We ran harmonic transition-state theory on r²SCAN+rVV10//rev-vdW-DF2 on the reaction AlH(iPr-amd)* → Al(iPr-amd)* + H* on Al-terminated NiAl(100) (iPr-amd: N,N'-diisopropylacetamidinate) (remark: the same calculation in rev-vdW-DF2 missed its lab check on barriers) and found that its 200 °C forward rate constant, log10(k/s⁻¹) is 0.3, its 300 °C forward rate constant, log10(k/s⁻¹) is 2.7, its 400 °C forward rate constant, log10(k/s⁻¹) is 4.4 and its common logarithm of the rate constant of the back reaction in s⁻¹ per site, at 300 °C and unit coverages is 2.5.